crystal & symmetry & system & method & density of states within about 0.4 eV of the Fermi energy [states/eV per atom] \\
\hline
AlB2-type magnesium diboride & No. 191 & niobium-for-magnesium substitution, 12.5% Nb & DFT-PBEsol & 0.280 \\